When the Ta$_2$B–InGaAs$_2$(110) interface is calculated with r2SCAN with HSE06 band edges (remark: this method failed its lab check), the Schottky barrier to the conduction band is -0.21 eV and the Schottky barrier to the valence band is 0.72 eV.
We ran a dielectric-dependent hybrid+SOC on the PbTiO$_3$/KTaO$_3$ heterojunction on a (001) PbTiO$_3$ substrate (remark: this method failed a lab check: barrier for electrons) and found that its conduction band discontinuity ΔE$_c$ (positive if higher in the second layer) is 0.113 eV.
When Pm-3m CsBr(100) on I-4 Cu2ZnGeTe4(001) is calculated with r2SCAN+rVV10 with HSE06 band edges, the valence band discontinuity ΔE$_v$ (positive if higher in the film) is -0.31 eV and the conduction band discontinuity ΔE$_c$ (positive if higher in the film) is 4.87 eV.
We ran r²SCAN on the Cr–c-BN(110) interface and found that its interfacial energy σ is 3.78 J/m^2.
We ran r2SCAN+rVV10 with HSE06 band edges on NiAl(110) bonded to wurtzite-type BeO(11$\bar{2}$0) and found that its Schottky barrier to the conduction band is 5.09 eV.
When La0.5Bi0.5ScO3/Ba0.5Pb0.5Zr0.5Sn0.5O3 on Ba0.5Pb0.5Zr0.5Sn0.5O3(001) is calculated with a dielectric-dependent hybrid+SOC (remark: this method failed a lab check: barrier for electrons), the conduction band discontinuity ΔE$_c$ (positive if higher in the second layer) is 0.002 eV.
We ran r²SCAN on the Sc$_5$Sn$_3$–CdS(000$\bar{1}$) interface and found that its interfacial energy σ is -1.08 J/m^2.
When InP/In0.625Al0.375As0.8125P0.1875 on InP(001) is calculated with HSE06+SOC, the conduction band discontinuity ΔE$_c$ (positive if higher in the second layer) is 0.123 eV, the valence band discontinuity ΔE$_v$ (positive if higher in the first layer) is -0.181 eV, the calculated band gap E$_g$ of the first layer is 1.384 eV and the calculated band gap E$_g$ of the second layer is 1.326 eV.